DFT results

We ran rev-vdW-DF2 on N adatom on Ir(211) already carrying 9.1 NH species/nm² (slab cell with a surface area of 1.09 nm²) (remark: this method missed its lab check on clean surfaces) and found that its ΔE$_f$ [NH$_3$(g)/H$_2$(g) reference] is 1.46 eV and its change in adsorption energy relative to the clean surface (positive = weaker binding) is 1.26 eV.

We ran r2SCAN on interstitial H near the interface of amorphous Al2O3 on bixbyite In2O3(001) (0.9 Å into the bixbyite In2O3 from interface 1, bonded to 1 O at charge +1, bonded to 1 Al + 1 In at charge -1, Fermi level at the VBM of bixbyite In2O3, against H2 molecules) (remark: one site in one model; includes a wider rearrangement of the stack; its depth differs with its charge; not checked against measurements) and found that its ΔE$_f$, charge state +1 is -2.63 eV.

When atomic N on acac-precovered Ru(0001) (2.5 acac/nm²) (1.59 nm² cell, acac: acetylacetonate) is calculated with r²SCAN+rVV10//rev-vdW-DF2 (remark: the same calculation in rev-vdW-DF2 missed its lab check on clean surfaces), the ΔE$_f$ [NH$_3$(g)/H$_2$(g) reference] is -0.08 eV.

We ran r²SCAN+rVV10//rev-vdW-DF2 on CH2CHCHCH adsorbed on Rh(100) (remark: the same calculation in rev-vdW-DF2 missed its lab check) and found that its ΔE$_f$ [CH$_4$(g)/H$_2$(g) reference] is 2.80 eV.

When interstitial H close to the a-SiO$_2$/($\bar{2}$01)-oriented β-Ga$_2$O$_3$ interface (5.9 Å into the amorphous SiO2 from interface 2, bonded to 1 O at charge +1, bonded to 1 Si at charge -1, Fermi level at the VBM of β-Ga2O3, against H2 molecules) is calculated with HISS (remark: one site in one model; its depth differs with its charge; not checked against measurements), the ΔE$_f$, charge state +1 is -3.44 eV.

When SiH3SiH2SiH2 adsorbed on Si-terminated tetragonal WSi2(112) precovered with 9.6 Si per nm² (1.24 nm² cell) is calculated with RPBE//rev-vdW-DF2 (remark: the same calculation in rev-vdW-DF2 missed its lab check on clean surfaces; the surface itself rearranges), the ΔE$_f$ [SiH$_4$(g)/H$_2$(g) reference] is 0.19 eV and the change in adsorption energy relative to the clean surface (positive = weaker binding) is 0.42 eV.

We ran HSE06 on interstitial C near the polar-face SiO$_2$/4H-SiC interfaces, model 3 (1.3 Å into the amorphous SiO2 from interface 1, the Si face, (0001), of 4H-SiC against SiO2, bonded to 1 O + 1 Si at charge +2, bonded to 1 O + 2 Si at charge -2, Fermi level at the VBM of 4H-SiC, against graphite) (remark: one site in one model; includes a wider rearrangement of the stack; not checked against measurements) and found that its ΔE$_f$, charge state +2 is 3.33 eV, its ΔE$_f$, charge state +1 is 3.21 eV, its ΔE$_f$, charge state 0 is 3.57 eV, its ΔE$_f$, charge state -1 is 6.55 eV and its ΔE$_f$, charge state -2 is 9.96 eV.

We ran optB88-vdW//rev-vdW-DF2 on Al(CH$_3$)$_2$ adsorbed on aluminum-terminated RuAl(100) after deposition of 14.9 at./nm² of aluminum (slab cell with a surface area of 1.07 nm²) (remark: the same calculation in rev-vdW-DF2 missed its lab check on clean surfaces; the layer is metastable) and found that its E$_f$ [reference phases: Al(s), CH$_4$(g), H$_2$(g)] is 0.40 eV and its change in adsorption energy relative to the clean surface (positive = weaker binding) is -0.29 eV.